Computed values

At the PBEsol level, simple cubic Ge [Pm-3m] shows a DOS within ~0.4 eV of EF of 0.458 states/eV per atom.